{"formula": "Tl3RhO6", "sg": "R-3, No. 148", "xc": "r2SCAN meta-GGA", "Tl-site Vzz [×10²¹ V/m²]": -14.7, "EFG asymmetry parameter η at the Tl site": 0.54}